Calculated properties

CaRh3GaSi in P-6m2, hexagonal by r2SCAN → DOS(E_F) 0.43 per eV per atom
Ni5AuAl6 in Cmmm, orthorhombic by r2SCAN → DOS(E_F) 0.34 per eV per atom